Calculated properties

titanium ad-atom on a single freestanding sheet of 2H-phase WS2 / HSE06 (remark: the same atoms are lower as another defect; not checked against measurements) / binding energy of the free neutral atom to the sheet (positive if bound) 1.23 eV